Calculated properties

| formula | space group | system | method | remark | result |
|---|---|---|---|---|---|
| trigonal Zn₂MgO₃ | P3̄m1 | V_Mg[0], 24-atom cell, from the pure elements | GGA-PBEsol | doubtful | defect formation energy 7.02 eV |
| TaMoSe4 | Pmma | - | HSE06+D3(BJ) | - | electronic density of states near the Fermi level (within about 0.4 eV) 0.383 states/eV per atom |